{"formula": "SrHg2As2", "sg": "R-3m", "case": "on the lattice of SrSn2As2", "xc": "DFT-PBEsol", "mean distance to the closest neighbouring atom [Å]": 2.663, "average distance from the Hg site to its 3 nearest neighbors [Å]": 2.536}
{"formula": "CsYHgBr6", "sg": "P312", "xc": "DFT-PBEsol", "average electron effective mass [m₀]": 0.65}